Simulation summary

| Formula | Space group | Case | Functional | Remark | Result |
|---|---|---|---|---|---|
| sapphire (aluminium oxide) | - | C–Ga defect pair (C$_\text{Al}$–Ga$_\text{Al}$), defect charge 0, electron spin 1/2, point symmetry ~C1 | HSE06 | this charge is never the stable one | total net spin on aluminum atoms 0.04 electrons; total net spin on carbon atoms 0.67 electrons; total net spin on gallium atoms 0.01 electrons; total net spin on oxygen atoms 0.28 electrons |
| w-aluminium nitride | - | C–O defect pair (C$_\text{N}$–O$_\text{N}$), net charge -1, electron spin 1/2, roughly Cs local symmetry | r2SCAN on HSE06 geometries | this charge is never the stable one | total net spin on aluminum atoms 0.59 electrons; total net spin on carbon atoms 0.00 electrons; total net spin on nitrogen atoms 0.30 electrons; total net spin on oxygen atoms 0.10 electrons |
| HfZrO4 | Pc | Al on Zr's site next to Ta on Hf's site, polar orthorhombic phase, Hf and Zr in alternate (001) planes, charge -1, spin 1/2, about C1 symmetry | PBEsol on HSE06 geometries | - | total net spin on aluminum atoms 0.00 electrons; total net spin on hafnium atoms 0.08 electrons; total net spin on oxygen atoms 0.26 electrons; total net spin on tantalum atoms 0.54 electrons; total net spin on zirconium atoms 0.12 electrons |
| beta-gallia | #12 | Al–Ca defect pair (Al$_\text{Ga}$–Ca$_\text{Ga}$), charge +1, spin 1, on the Ga site with 6 O at a mean 2.00 Å and the Ga site with 6 O at a mean 2.00 Å, about C1 symmetry | PBEsol on HSE06 geometries | - | total net spin on aluminum atoms -0.01 electrons; total net spin on calcium atoms -0.01 electrons; total net spin on gallium atoms -0.02 electrons; total net spin on oxygen atoms 2.03 electrons |
| cubic Y2O3 | Ia-3 | Al on Y's site next to Ca on Y's site, charge 0, spin 1/2, on the Y site with 6 O at a mean 2.28 Å and the Y site with 6 O at a mean 2.28 Å, about C1 symmetry | PBEsol on HSE06 geometries | a lower, rearranged state exists | total net spin on aluminum atoms -0.01 electrons; total net spin on calcium atoms 0.00 electrons; total net spin on oxygen atoms 1.03 electrons; total net spin on yttrium atoms -0.02 electrons |
| magnesia | #225 | Al–Sc defect pair (Al$_\text{Mg}$–Sc$_\text{Mg}$), +1 charge state, S = 1/2, near-C2v symmetry | PBEsol on HSE06 geometries | - | total net spin on aluminum atoms 0.01 electrons; total net spin on magnesium atoms 0.29 electrons; total net spin on oxygen atoms 0.30 electrons; total net spin on scandium atoms 0.40 electrons |
| hexagonal boron nitride | - | Al–Si defect pair (Al$_\text{B}$–Si$_\text{B}$), charge state 0, total spin S = 1/2, near-C1 symmetry, experimental lattice constants | r2SCAN on HSE06 geometries | - | total net spin on aluminum atoms 0.00 electrons; total net spin on boron atoms 0.10 electrons; total net spin on nitrogen atoms 0.31 electrons; total net spin on silicon atoms 0.58 electrons |